DFT results

| Compound | Space group | Case | Theory | Remark | Electron effective mass [m₀] | experimental value |
|---|---|---|---|---|---|---|
| C₁₄H₁₂N₂S₄ | P1̄ | - | LDA | doubtful | 2.20 | - |
| CIN | Pmmn | - | HLE17 | - | 1.12 | - |
| CS2 | P42/mnm | - | r2SCAN+D3(BJ) | doubtful | 1.52 | - |
| C14H16Cl2N2O6 | P-1 | at 4 GPa | rVV10 | doubtful: the cell isn't fully relaxed | 7.07 | - |
| moganite (SiO2) | C2/c | +1.6% biaxial strain in the (010) plane | PBEsol | - | 0.51 | SiO2 (amorphous): electron mass = 0.5 m_e (film, tunnelling effective mass, thermally grown thin oxide, Fowler-Nordheim tunnelling) |
| Ag₃GeF₇ | R3m | uniaxially strained by -3% along [112̄0] | r2SCAN | - | 0.47 | - |
| RaMnTeO₆ | P312 | under 4 GPa | AK13 | - | 1.35 | - |
| AuScO₂ | R3̄m | - | HSE06 | - | 0.38 | - |
| rhombohedral tetraaluminium tricarbide | - | under +3.38% shear between [0001] and [112̄0] | r2SCAN | - | 0.37 | - |
| α-B | R-3m | -0.8% uniaxial strain along [11-20] | HSE03 | doubtful | 1.23 | unstrained B (β-rhombohedral, R-3m): electron mass = 4.5 m_e |
| C₅H₄N₂O₃Se₂ | P1̄ | under 2 GPa | r2SCAN+D4 | - | 1.75 | - |
| Li₂CaPbCl₆ | R3 | - | HSE06 | - | 1.06 | - |
| Sn₄TeS₇ | P3m1 | +1.5% (0001) biaxial strain | HISS | - | 0.44 | - |
| magnesium orthogermanate (Mg₂GeO₄) | Fd3̄m | under 2.5 GPa | HLE17 | - | 0.38 | - |
| LiAgC2 | P-6m2 | -3% biaxial strain in the (0001) plane | PBEsol | - | 0.27 | - |
| MgLi2SiS2Se2 | C2 | - | MS0 | - | 0.52 | - |